splitting of Si(CH3)2F–OSiH3 (a cluster mimicking low-k organosilica) at the Si–O bond by OH⁻ under aqueous conditions, 1 M etchant, 3 more waters treated explicitly, associative channel / r²SCAN-D4/SMD//B3LYP-D4 (remark: this method missed its lab check; the change with temperature is unreliable) / log10 of the per-bond transition state theory rate in s⁻¹ at 80 °C in 1 M etchant 4.4
the aqueous cleavage of the Si-N bond of Si(NHSiH3)(OSiH3)(OH)-NHSiH3 (a cluster model of silicon oxynitride) by acid hydrolysis with H3O⁺, 3 further explicit waters, etchant at 1 mol/L, associative path / r²SCAN-D4/SMD//B3LYP-D4 (remark: this method missed its lab check; the change with temperature is unreliable; ωB97M-V's Si-N barriers are far below those from measured etch rates) / log10 of the per-bond transition state theory rate in s⁻¹ at 80 °C in 1 M etchant 3.8 / log10 of the per-bond transition state theory rate in s⁻¹ at 160 °C in 1 M etchant 3.7